Simulation summary

- (111) antifluorite Mg₂Sn surface (Fm-3m, no. 225), 3.9 Å film: GGA-PBE (remark: doubtful: it includes the strain energy of another functional's geometry) surface energy σ 0.50 J/m²
- InAlO3 (P63/mmc), (10-10) surface, 8.5 Å film: DFT-LDA (remark: doubtful: it includes the strain energy of another functional's geometry) surface energy σ 1.21 J/m²
- (010) monoclinic Ba₂LaNbO₆ surface (C2/m, no. 12), 6.1 Å film: PET-OMAD-S (machine-learned potential) surface energy σ 0.84 J/m²
- (10-10) trigonal Cu₂InAlO₄ surface (P-3m1, no. 164), 5.4 Å film: PBE+U+D3(BJ) (remark: doubtful: it includes the strain energy of another functional's geometry) surface energy σ 0.97 J/m²